Simulation summary

baddeleyite-type hafnia, Rh_{i}, charge +2, spin 1/2, about Ci symmetry, nucleus: Hf with 7 O at 2.02 to 2.29 Å, 4.72 Å from the atom with the most spin, mean of 2 alike; HSE06; net spin on the atom (in its Voronoi cell): 0.005 electrons; net p spin on the atom (in its PAW sphere): 0.001 electrons; net d spin on the atom (in its PAW sphere): 0.004 electrons